Computed values

At the r2SCAN+rVV10 level, B-doped rocksalt Al0.75Sc0.25N with 4.17% of the cation sites substituted (relaxed lattice parameters and positions (zero stress), one Al34Sc12B2N48 SQS, no configurational averaging) shows an effective number of nearest neighbors of Al of 5.7, a mean interatomic distance from Al to its bonded neighbors of 2.047 angstrom, an effective number of nearest neighbors of Sc of 5.8, a mean interatomic distance from Sc to its bonded neighbors of 2.155 angstrom, an effective number of nearest neighbors of B of 3.0 and a mean interatomic distance from B to its bonded neighbors of 1.501 angstrom.

At the r2SCAN+rVV10 level, In-doped rocksalt AlN with 41.7% of the cation sites substituted (relaxed lattice parameters and positions (zero stress), one Al28In20N48 SQS, no configurational averaging) shows an effective number of nearest neighbors of Al of 5.3, a mean interatomic distance from Al to its bonded neighbors of 2.059 angstrom, an effective number of nearest neighbors of In of 5.8, a mean interatomic distance from In to its bonded neighbors of 2.243 angstrom, an effective number of nearest neighbors of N of 5.2 and a mean interatomic distance from N to its bonded neighbors of 2.119 angstrom.

At the r2SCAN+rVV10 level, zinc blende AlN with Y on 33.3% of the cation sites (stress-free, one quasi-random Al32Y16N48 cell) shows an effective number of nearest neighbors of Al of 4.0, a mean interatomic distance from Al to its bonded neighbors of 1.922 angstrom, an effective number of nearest neighbors of Y of 4.0, a mean interatomic distance from Y to its bonded neighbors of 2.227 angstrom, an effective number of nearest neighbors of N of 3.4 and a mean interatomic distance from N to its bonded neighbors of 1.967 angstrom.

At the r2SCAN+rVV10 level, t-HfO2:Al (P42/nmc) with 12.5% Al on the cation sublattice and 3.12% charge-compensating V_O on the O sublattice (lattice-matched to the polar phase's (111) plane under -2% biaxial strain, own minimum-energy orientation, cation disorder from a single Hf28Al4O62 SQS) (remark: the tetragonal cell is distorted, and is tetragonal only on average) shows an effective number of nearest neighbors of Al of 4.4, a mean interatomic distance from Al to its bonded neighbors of 1.813 angstrom, an effective number of nearest neighbors of Hf of 6.6, a mean interatomic distance from Hf to its bonded neighbors of 2.120 angstrom, an effective number of nearest neighbors of O of 3.1 and a mean interatomic distance from O to its bonded neighbors of 2.071 angstrom.